Ru2AuAl3 in P4/mmm, on the lattice of Ru2CuAl3; PBEsol (remark: doubtful); λ<sub>ep</sub> 0.152